At the rev-vdW-DF2 level, breakdown of MoN(CO)2 already adsorbed on molybdenum (110) into MoN(CO)* and CO* shows a Mo-C separation at the saddle point for the dissociating bond of 2.81 Å, a ν‡ (magnitude of the imaginary frequency, fixed slab) of 96 cm⁻¹, a q_ads(TS), net Bader charge of -2.58 e and a ZPE correction to Ea,fwd of 0.00 eV.

According to rev-vdW-DF2, the decomposition of adsorbed Mo(NH2)(CO)4 to adsorbed Mo(NH2)(CO)3 and CO over the Mo/N-terminated (001) surface of β-Mo2N has a Mo-C separation at the saddle point for the dissociating bond of 2.96 Å, a ν‡ (magnitude of the imaginary frequency, fixed slab) of 78 cm⁻¹, a q_ads(TS), net Bader charge of -1.72 e and a ZPE correction to Ea,fwd of -0.02 eV.